According to DFT-PBEsol, Sn2GeSiO8 (Imm2) has a formation energy of -1.91 eV/atom. At the DFT-r2SCAN level, Sb3GaP4 (Pm) shows a formation energy of 0.13 eV/atom. According to r2SCAN+D3(BJ), ordered NbSi0.75Ge0.25S (I-42m) has a formation energy of -0.84 eV/atom. At the DFT-r2SCAN level, Cu2ZnSnSeSTe2 (Cm) shows a formation energy of -0.37 eV/atom. According to DFT-r2SCAN, LaInOSe2 (Aem2) has a formation energy of -2.05 eV/atom. According to HSE06+D3(BJ), ordered Si0.5Ge0.5O2 (I41/a) has a formation energy of -2.14 eV/atom. At the MACE-MPA-0 (machine-learned potential) level, Ti2Au3 (P4/nmm) shows a formation energy of -0.41 eV/atom. At the PBEsol+D3(BJ) level, Sr3ZnMg3Si2 (P-62m) shows a formation energy of -0.32 eV/atom. According to SevenNet-0 (machine-learned potential), Na2HgSnS4 (I-4) has a formation energy of -0.66 eV/atom. According to DFT (LDA), CaCd2Sb2 (P-3m1) has a formation energy of -0.47 eV/atom. At the DFT-PBEsol level, Mo2Ru2CN (Pm) shows a formation energy of 0.02 eV/atom. According to PET-OMat-S (machine-learned potential), Ti2PdSi2 (P4/mbm) has a formation energy of -0.80 eV/atom. At the optB88-vdW level, Y2Pt2Cu (Immm) shows a formation energy of -1.03 eV/atom. According to DFT-PBEsol, CuPS (Pmn21) has a formation energy of -0.14 eV/atom. At the DFT-PBEsol level, ZrTiPdIn (P4mm) shows a formation energy of -0.43 eV/atom. According to PET-OMAD-S (machine-learned potential), ordered Mg0.6Hg0.4S0.2Se0.8 (R3m) has a formation energy of -0.83 eV/atom. According to DFT-HSE06, BaCa2SeO6 (R-3) has a formation energy of -2.05 eV/atom. According to DFT-r2SCAN, ordered Mg0.2Hg0.2Zn0.6Se (R3m) has a formation energy of -0.83 eV/atom. At the DFT-r2SCAN level, Ta2NbV2N5 (P3m1) shows a formation energy of -1.29 eV/atom. At the WC level, SrBaNBr (R-3m) (remark: doubtful: it includes the strain energy of another functional's geometry) shows a formation energy of -1.38 eV/atom. According to WC, Mg3Ga3Si2TaO14 (P321) (remark: doubtful: it includes the strain energy of another functional's geometry) has a formation energy of -2.44 eV/atom. At the DFT-PBEsol level, PbVAsO6 (P312) shows a formation energy of -1.71 eV/atom. At the HSE06+D3(BJ) level, Ti3Se4Te2 (P3m1) shows a formation energy of -1.13 eV/atom. At the DFT-r2SCAN level, WCrN (P4/nmm) shows a formation energy of -0.15 eV/atom. According to DFT-r2SCAN, Cs2SeS2 (Cmc21) has a formation energy of -1.01 eV/atom. According to MACE-MPA-0 (machine-learned potential), Cu4SO3 (I-42m) has a formation energy of -0.52 eV/atom. At the DFT-PBEsol level, Sc4AlN5 (I4/m) shows a formation energy of -1.87 eV/atom. According to SevenNet-l3i5 (machine-learned potential), ScAu2Si2 (I4/mmm) has a formation energy of -0.38 eV/atom. At the LAK level, half-Heusler ScPtSb shows a formation energy of -1.27 eV/atom. According to DFT-r2SCAN, TiRuV2N4 (P3m1) has a formation energy of -0.91 eV/atom. At the PET-OMAD-S (machine-learned potential) level, MgTiZr2C (P4/mmm) shows a formation energy of -0.39 eV/atom. According to r2SCAN+rVV10, VPt2Ni2 (C2/m) has a formation energy of -0.33 eV/atom.